Calculations on an O atom (bonded to 1 In and 2 Ga; 3.58 Å from the defect) at an O vacancy holding two H (charge 0; as two H on metals; the missing O was bonded to 2 In and 2 Zn; nearest metals Zn at 1.8 Å, Zn at 2.0 Å, In at 2.2 Å, Ga at 3.4 Å and Ga at 3.5 Å) in a-InGaZnO₄ (cooling rate 270 K/ps) with HSE06 on r2SCAN geometries (remark: such values missed their lab check; a learned potential made the glass; includes a lasting rearrangement of the glass) yield a ¹⁷O C_Q of 4.47 MHz.